Crystal  Symmetry  System  Theory  Thickness giving an optical density (OD) of 3 at a wavelength of 193 nm [nm]  Film RI at 193 nm  Imaginary part of the film's refractive index at 193 nm
orthorhombic Re$_{2}$Mn$_{3}$Be  Cmcm, No. 63  gap: HSE06  r²SCAN, with independent particles  43  1.13  2.55
trigonal Mn$_{3}$Ni$_{5}$Sn$_{4}$  P-3m1, No. 164  gap: HSE06  r²SCAN, with independent particles  45  1.69  2.37